We ran r2SCAN+rVV10 on a C atom (in a molecule with no bond to the surface; bonded to H, O and C) of intact adsorbed butanal on a-SiO<sub>2</sub> with OH coverage of 4.1 nm⁻² (coverage 0.69 per nm²) (remark: one small patch, and a learned potential made the glass; the surface is metastable, as it has a lower form; at best metastable, as a reacted form is lower) and found that its internuclear distance of the carbon-hydrogen bond is 1.11 Å, its internuclear distance of the carbon-oxygen bond is 1.22 Å, its r(C-C) is 1.48 Å and its vertical offset Δz from the highest non-H atom of the pre-adsorption surface is -0.6 Å.